{"compound": "orthorhombic AsIn4N2P", "space_group": "Pmm2, no. 25", "method": "r2SCAN meta-GGA", "unit-cell edge length a [Å]": 3.889, "cell length b [Å]": 7.797, "c-axis length [Å]": 5.484, "mass per unit volume [g cm⁻³]": 5.924, "average nearest-neighbor distance ⟨dNN⟩ [Å]": 2.318}